DFT results

Formula  Symmetry  Functional  Mean distance from the Mg site to its 4 nearest neighbours [Å]
SnMgO2  Pm  GGA-PBE  2.015